At the PBEsol+D3 level, ordered Si₁.₅Ge₀.₅C (#119) (+1.6% uniaxial strain parallel to [110]) shows a density of states N(E) averaged over approximately EF ± 0.2 eV of 0.197 states/eV per atom, an energy relative to the unstrained structure of 1.631 meV/atom and a uniaxial tensile stress (negative in compression) of 2.970 GPa. According to optB88-vdW, TaNb₂N₃ (#38) has a density of states N(E) averaged over approximately EF ± 0.2 eV of 0.086 states/eV per atom. According to PBE, Ta₃Ru₂ (#123) ((100) in-plane biaxial strain of +0.5%) has a density of states N(E) averaged over approximately EF ± 0.2 eV of 0.957 states/eV per atom. According to PBE, ordered In₀.₅GaAl₀.₅Se₃ (#146) ((0001) in-plane biaxial strain of -0.8%) (remark: doubtful) has a density of states N(E) averaged over approximately EF ± 0.2 eV of 0.011 states/eV per atom.